First-principles data

[r2SCAN] rhombohedral RbLuO₂ [R3̄m]: heat of formation = -2.95 eV atom⁻¹
[r2SCAN] monoclinic Li₇Nb₉O₁₈ [Cm]: heat of formation = -2.59 eV atom⁻¹